Calculated properties

ZrPdSi [Pnma]; r2SCAN + spin-orbit coupling (remark: The undoped crystal's own electrons and holes change the coefficient by 10 μV/K or more up to 10²¹ per cm³ at 300 K, up to 10²¹ at 600 K and up to 10²¹ at 900 K, and the second set's often at heavier doping and lower temperature too. Those values, of which some even have their sign reversed, hang on the overlap, and on giving electrons and holes the same relaxation time. HSE06 gives these bands no gap); undoped thermopower S at 300 K with relaxation time inversely proportional to the DOS: -22 uV/K; undoped thermopower S at 600 K with relaxation time inversely proportional to the DOS: -29 uV/K; undoped thermopower S at 900 K with relaxation time inversely proportional to the DOS: -24 uV/K
half-Heusler RuTaSb; HSE06 + spin-orbit coupling; undoped thermopower S at 600 K with relaxation time inversely proportional to the DOS: -920 uV/K; undoped thermopower S at 900 K with relaxation time inversely proportional to the DOS: -634 uV/K
AlCuTeSe [Cc, monoclinic]; r2SCAN + spin-orbit coupling; undoped thermopower S at 900 K with relaxation time inversely proportional to the DOS: -812 uV/K
CuCaAsO4 [Imma, orthorhombic]; r2SCAN + spin-orbit coupling; undoped thermopower S at 900 K with relaxation time inversely proportional to the DOS: -926 uV/K
BaCaMgAsP [Cmc21]; r2SCAN + spin-orbit coupling (remark: The undoped crystal's own electrons and holes change the coefficient by 10 μV/K or more up to 10¹⁸ per cm³ at 900 K, and the second set's often at heavier doping and lower temperature too. Those values hang on the gap, and on giving electrons and holes the same relaxation time. r2SCAN usually makes a gap too narrow. HSE06 gives these bands a gap of 1.29 eV); undoped thermopower S at 600 K with relaxation time inversely proportional to the DOS: -458 uV/K; undoped thermopower S at 900 K with relaxation time inversely proportional to the DOS: -359 uV/K
SnCa4S5 [I4, tetragonal]; r2SCAN + spin-orbit coupling; undoped thermopower S at 900 K with relaxation time inversely proportional to the DOS: -34 uV/K
AlPtTa [F-43m, cubic]; HSE06 + spin-orbit coupling; undoped thermopower S at 600 K with relaxation time inversely proportional to the DOS: -784 uV/K; undoped thermopower S at 900 K with relaxation time inversely proportional to the DOS: -518 uV/K
Cu3AsO4 [P-43m, cubic]; r2SCAN + spin-orbit coupling (remark: The undoped crystal's own electrons and holes change the coefficient by 10 μV/K or more up to 10²¹ per cm³ at 300 K, up to 10²¹ at 600 K and up to 10²¹ at 900 K, and the second set's often at heavier doping and lower temperature too. Those values, of which some even have their sign reversed, hang on the overlap, and on giving electrons and holes the same relaxation time. r2SCAN can close a real gap. HSE06 gives these bands a gap of 0.36 eV); undoped thermopower S at 300 K with relaxation time inversely proportional to the DOS: -145 uV/K; undoped thermopower S at 600 K with relaxation time inversely proportional to the DOS: -113 uV/K; undoped thermopower S at 900 K with relaxation time inversely proportional to the DOS: -91 uV/K
Zr2SeS3 [Pmn2_1, orthorhombic]; r2SCAN + spin-orbit coupling (remark: The undoped crystal's own electrons and holes change the coefficient by 10 μV/K or more up to 10¹⁸ per cm³ at 900 K, and the second set's often at heavier doping and lower temperature too. Those values hang on the gap, and on giving electrons and holes the same relaxation time. r2SCAN usually makes a gap too narrow. HSE06 gives these bands a gap of 1.45 eV); undoped thermopower S at 600 K with relaxation time inversely proportional to the DOS: 516 uV/K; undoped thermopower S at 900 K with relaxation time inversely proportional to the DOS: 305 uV/K
ScYSrTe4 [P2/m, monoclinic]; r2SCAN + spin-orbit coupling (remark: The undoped crystal's own electrons and holes change the coefficient by 10 μV/K or more up to 10¹⁸ per cm³ at 600 K and up to 10¹⁹ at 900 K, and the second set's often at heavier doping and lower temperature too. Those values hang on the gap, and on giving electrons and holes the same relaxation time. r2SCAN usually makes a gap too narrow. HSE06 gives these bands a gap of 0.73 eV); undoped thermopower S at 300 K with relaxation time inversely proportional to the DOS: 478 uV/K; undoped thermopower S at 600 K with relaxation time inversely proportional to the DOS: 248 uV/K; undoped thermopower S at 900 K with relaxation time inversely proportional to the DOS: 163 uV/K
Cd2SeS [P3m1, trigonal]; HSE06 + spin-orbit coupling; undoped thermopower S at 900 K with relaxation time inversely proportional to the DOS: -913 uV/K
Au3Rb3Sb2 [R-3m, rhombohedral]; HSE06 + spin-orbit coupling; undoped thermopower S at 900 K with relaxation time inversely proportional to the DOS: -765 uV/K
ScPSe2S2 [P-1, triclinic]; r2SCAN + spin-orbit coupling; undoped thermopower S at 900 K with relaxation time inversely proportional to the DOS: -805 uV/K
Cd5Te4S [R3m, rhombohedral]; HSE06 + spin-orbit coupling; undoped thermopower S at 600 K with relaxation time inversely proportional to the DOS: -668 uV/K; undoped thermopower S at 900 K with relaxation time inversely proportional to the DOS: -461 uV/K
Mg2Si2AsP3 [C2, monoclinic]; r2SCAN + spin-orbit coupling; undoped thermopower S at 900 K with relaxation time inversely proportional to the DOS: -823 uV/K
cubic Laves phase Be2Cu; r2SCAN + spin-orbit coupling (remark: The undoped crystal's own electrons and holes change the coefficient by 10 μV/K or more up to 10²¹ per cm³ at 300 K, up to 10²¹ at 600 K and up to 10²¹ at 900 K, and the second set's often at heavier doping and lower temperature too. Those values, of which some even have their sign reversed, hang on the overlap, and on giving electrons and holes the same relaxation time. r2SCAN can close a real gap); undoped thermopower S at 300 K with relaxation time inversely proportional to the DOS: -1 uV/K; undoped thermopower S at 600 K with relaxation time inversely proportional to the DOS: -3 uV/K; undoped thermopower S at 900 K with relaxation time inversely proportional to the DOS: -4 uV/K